Crystal & Space group & System & expt. & Functional & Result \\
\hline
Ni3CoSi8 & Pm-3m & neutral Si-site vacancy (V_Si), 24-atom cell, from the pure elements & - & PBEsol & formation enthalpy 1.7 eV \\
CsCl-type cesium iodide(110) surface & Pm-3m & 16.5 Å film & CsI (Pm-3m): ionisation energy = 6.45 eV (photoelectric threshold) & HSE06 & VBM depth below vacuum 5.6 eV \\